DFT results

compound & space group & functional & result \\
\hline
Cd$_2$Si & #225 & TM & formation energy from the elements 0.23 eV atom⁻¹ \\
CuHfN2 & I41/amd & AM05 & calculated band gap 0.00 eV \\